Computed values

r²SCAN+rVV10 run on monoclinic Eu2SiSe4 (space group P2_1/m, no. 11) finished: shortest Si–Se distance = 2.26 Å, shortest Eu–Se distance = 3.04 Å
r²SCAN+rVV10 run on tetragonal LiBBr4 (space group P-42c, no. 112) finished: shortest B–Br distance = 2.03 Å, shortest Li–Br distance = 2.50 Å